Calculated properties

DFT (r2SCAN) predicts that BaIr2As2 in I4/mmm has a calculated density of 10.38 g/cc, a decomposition energy ΔEd (compound minus competing phases) of -33 meV per atom, a cohesive energy (E_coh) of 5.16 eV per atom and a total DOS at the Fermi energy of 0.54 per eV per atom.
DFT (r2SCAN) gives CoIrBeB2 in P4/nmm a calculated density of 10.42 g/cc, a decomposition energy ΔEd (compound minus competing phases) of 111 meV per atom, a cohesive energy (E_coh) of 5.89 eV per atom and a total DOS at the Fermi energy of 0.16 per eV per atom.
r2SCAN+rVV10 gives KNaBe2F6 in P1 a calculated density of 2.39 g/cc and a cohesive energy (E_coh) of 4.87 eV per atom.
Measurements on KPt2S3 (phase not stated) find a density of 6.44 g/cm³ (288 K). r2SCAN+rVV10 predicts that KPt2S3 in R-3m has a calculated density of 6.46 g/cc, a decomposition energy ΔEd (compound minus competing phases) of -33 meV per atom and a cohesive energy (E_coh) of 4.51 eV per atom.
r2SCAN+rVV10 gives ordered Sc0.5Al0.5N in R3m a calculated density of 3.67 g/cc and a cohesive energy (E_coh) of 6.02 eV per atom.
DFT (r2SCAN) gives ReAlSi in I4mm a calculated density of 9.92 g/cc, a decomposition energy ΔEd (compound minus competing phases) of 14 meV per atom and a cohesive energy (E_coh) of 5.78 eV per atom.
r2SCAN+rVV10 gives CeNBr in P4/nmm a calculated density of 6.30 g/cc, a decomposition energy ΔEd (compound minus competing phases) of -98 meV per atom and a cohesive energy (E_coh) of 5.53 eV per atom.
r2SCAN+rVV10 predicts that NaBeSnF7 in P21/c has a calculated density of 3.49 g/cc and a cohesive energy (E_coh) of 4.47 eV per atom.
DFT (LDA) gives PdSiSe in P213 a calculated density of 6.96 g/cc.
DFT (r2SCAN) predicts that NpRh3 in Pm-3m has a calculated density of 13.95 g/cc, a decomposition energy ΔEd (compound minus competing phases) of -93 meV per atom, a cohesive energy (E_coh) of 5.73 eV per atom and a total DOS at the Fermi energy of 1.08 per eV per atom.
r2SCAN+rVV10 predicts that Sr4Nb3O9 in Immm has a calculated density of 5.56 g/cc, a decomposition energy ΔEd (compound minus competing phases) of 85 meV per atom, a cohesive energy (E_coh) of 6.31 eV per atom and a total DOS at the Fermi energy of 0.28 per eV per atom.
r2SCAN+rVV10 gives KPt2Se3 in R-3m a calculated density of 7.41 g/cc, a decomposition energy ΔEd (compound minus competing phases) of -35 meV per atom and a cohesive energy (E_coh) of 4.26 eV per atom.
DFT (r2SCAN) predicts that SrIn4 in I4/mmm has a calculated density of 6.22 g/cc, a cohesive energy (E_coh) of 2.69 eV per atom and a total DOS at the Fermi energy of 0.178 per eV per atom.
When BaTi2O5 (monoclinic, C2) is measured, the density is 5.2 g/cm³ (single crystal). r2SCAN+rVV10 gives barium dititanate (BaTi2O5) in Pnma a calculated density of 4.78 g/cc, a decomposition energy ΔEd (compound minus competing phases) of 13 meV per atom and a cohesive energy (E_coh) of 6.73 eV per atom.
r2SCAN+rVV10 gives AgCuThTe3 in Cmcm a calculated density of 8.26 g/cc, a decomposition energy ΔEd (compound minus competing phases) of 69 meV per atom and a cohesive energy (E_coh) of 4.23 eV per atom.
r2SCAN+rVV10 gives BaSr2GeBr2 in P-3m1 a calculated density of 4.73 g/cc, a decomposition energy ΔEd (compound minus competing phases) of 129 meV per atom and a cohesive energy (E_coh) of 3.67 eV per atom.